thoreaulite (Ta2SnO6), iron substitutional on tantalum, 1/8 substitution by r2SCAN+rVV10 (remark: doubtful: differences from other cells or methods may come from unequal k-meshes, smearings or other settings) -> largest spin moment on one atom 1.878 μB
Hf8ZrTi3N4 (space group C2/m, no. 12) by r²SCAN -> formation energy -1.0 eV per atom